When AuCu2Sn in Amm2 is calculated with DFT-PBE, the formation energy is 0.0 eV/atom.
We ran RPBE on Ti2P in P-62m and found that its formation energy is -1.1 eV/atom.
We ran MACE-MPA-0 (machine-learned potential) on Ga1 O3 Sc1 in No. 148 and found that its formation energy is -2.8 eV/atom.
When Bi1 Sb1 Te3 in No. 160 is calculated with PET-MAD-S 1.6+D3(BJ) (machine-learned potential), the formation energy is -0.2 eV/atom.
We ran DFT-PBEsol on Zr2TiO6 in P-3m1 (remark: doubtful: it includes the strain energy of another functional's geometry) and found that its formation energy is -3.3 eV/atom.
We ran SevenNet-l3i5 (machine-learned potential) on Al2 Co1 in No. 164 and found that its formation energy is -0.3 eV/atom.
When O5 Ti1 W1 in No. 38 is calculated with DFT-PBE, the formation energy is -2.4 eV/atom.
When Cr1 H1 O2 in No. 31 is calculated with DFT (LDA) (remark: not the ground state), the formation energy is -1.9 eV/atom. In the lab, Cr2O3(H2O) (phase not stated) shows a formation enthalpy of -358 kcal/mol (298 K).
When Nb3CN2 in Amm2 is calculated with PET-OMat-S (machine-learned potential), the formation energy is -0.8 eV/atom.
We ran SevenNet-l3i5 (machine-learned potential) on Pb4 S3 Sn1 Te2 in No. 107 and found that its formation energy is -0.4 eV/atom.
We ran PET-OMat-S (machine-learned potential) on Zn2Hg2S2TeSe in Pm and found that its formation energy is -0.4 eV/atom.
When H1 K1 O6 V2 in No. 146 is calculated with DFT-PBEsol, the formation energy is -2.0 eV/atom.
We ran DFT-PBE on CdZn2O3 in P63mc and found that its formation energy is -1.3 eV/atom.
We ran DFT-PBE on CsHfBr3 in P63/mmc (remark: doubtful: it includes the strain energy of another functional's geometry) and found that its formation energy is -1.3 eV/atom.
We ran DFT-PBEsol on Ca1 Cd2 O8 Zn5 in No. 156 and found that its formation energy is -1.5 eV/atom.
We ran revTPSS on Mo2 P4 Ta1 W1 in No. 38 (remark: doubtful: it includes the strain energy of another functional's geometry) and found that its formation energy is -0.7 eV/atom.
We ran DFT-r2SCAN on Ge1 Si1 Ti1 W1 in No. 25 and found that its formation energy is -0.2 eV/atom.
When Ba1 Ca1 O6 Ti2 in No. 160 is calculated with DFT-PBEsol, the formation energy is -3.2 eV/atom.
When Zr3Si3C4Ge2 in P3m1 is calculated with rev-vdW-DF2, the formation energy is 0.0 eV/atom.
We ran DFT-r2SCAN on MgZnSn4O10 in Amm2 and found that its formation energy is -1.9 eV/atom.
When Co6 Ge6 Mg1 in No. 191 is calculated with MACE-MPA-0 (machine-learned potential), the formation energy is -0.2 eV/atom.
When Ca1 Mn3 Te4 in No. 164 is calculated with PET-OMat-S (machine-learned potential) (remark: not the ground state), the formation energy is -0.5 eV/atom.
When Ag1 Rb1 S1 in No. 129 is calculated with PBEsol+D3(BJ), the formation energy is -0.7 eV/atom.
When C1 Si2 in No. 156 is calculated with DFT-r2SCAN, the formation energy is 0.5 eV/atom.